First-principles data

r²SCAN+rVV10 gives Sc3Ni4Si4 (Immm) a bulk modulus of 154 GPa.

r²SCAN's bands fitted to HSE06's (with spin-orbit coupling) gives Y2TeS2 (Immm) a band gap used in the calculation (HSE06 with spin-orbit coupling) of 2.51 eV.

r²SCAN+U predicts that orthorhombic SrV3O7 (#59) has a net magnetization of 0.00 μB per atom.

DD-r²SCANH with spin-orbit coupling gives orthorhombic bismuth oxyiodate (#29) a calculated bandgap of 3.89 eV. Measurements on BiO(IO3) (Pca21) find an optical gap of 3.17 eV (powder, indirect, hydrothermal 72 h, 52 nm crystallites, diffuse reflectance Tauc plot).

B3LYP gives Ba2HfO4 (I4/mmm) a net magnetization of 0.00 μB per atom.

r²SCAN+U predicts that the (001) facet of scheelite-type sodium cerium molybdate (#82) (remark: may be polar) has a surface energy of 0.70 J/m².

HSE06 predicts that orthorhombic Ba2TiS4 (#62) has a calculated direct band gap of 2.95 eV.

r2SCAN gives orthorhombic Zr2CoNi (#38) a net magnetization of 0.00 μB per atom.

r²SCAN+rVV10 gives rhombohedral K4BeAs2 (#166) a κ_lat along the a axis at room temperature from the phonon Boltzmann equation in r2SCAN of 1.48 W/(m·K), a b-axis κl at room temperature obtained by solving the BTE with the r²SCAN functional of 1.48 W/(m·K), a lattice thermal conductivity along [001] at room temperature obtained by solving the BTE with r2SCAN force constants of 1.25 W/(m·K), a thermal-conductivity-weighted median phonon mean free path at room temperature from r2SCAN BTE calculations of 14.0 nm, a lattice contribution to the thermal conductivity at room temperature (directional average, single isotope per element, r2SCAN + BTE) of 1.41 W/(m·K) and a four-phonon scattering fraction for heat-carrying modes at room temperature from the Boltzmann transport equation with r2SCAN of 13.1 %.

r²SCAN+rVV10 gives rhombohedral CaCu4As2 (#166) a ΔEf of -0.41 eV per atom.

r2SCAN gives orthorhombic Hf2ZrO (#65) a net magnetization of 0.00 μB per atom.

r²SCAN+rVV10 gives tetragonal SrTe2 (#140) a κ_lat along the a axis at room temperature from the phonon Boltzmann equation in r2SCAN of 2.09 W/(m·K), a b-axis κl at room temperature obtained by solving the BTE with the r²SCAN functional of 2.09 W/(m·K), a lattice thermal conductivity along [001] at room temperature obtained by solving the BTE with r2SCAN force constants of 1.79 W/(m·K), a thermal-conductivity-weighted median phonon mean free path at room temperature from r2SCAN BTE calculations of 14.2 nm, a lattice contribution to the thermal conductivity at room temperature (directional average, single isotope per element, r2SCAN + BTE) of 2.01 W/(m·K) and a four-phonon scattering fraction for heat-carrying modes at room temperature from the Boltzmann transport equation with r2SCAN of 8.0 %.

r2SCAN gives SrHfGeO5 (C2/c) (remark: without LO-TO splitting) a highest phonon wavenumber at q = 0 (without LO–TO splitting) of 867 1/cm.

r2SCAN gives the (110) facet of tetragonal thallium indium ditelluride a surface energy of 0.16 J/m².

r2SCAN predicts that orthorhombic Ho2Pt (#62) has a bulk modulus of 78 GPa.

r²SCAN+rVV10 predicts that the (001) facet of orthorhombic Cd3AsCl3 (#62) has an ionization potential (IP) of 6.21 eV.